Simulation summary

W substituting for Zr in Zr2Al3 (Fdd2) (1 in 12) was studied in r2SCAN+rVV10 (remark: doubtful: it includes the strain energy of another functional's geometry), where its substitution energy equals 1.56 eV.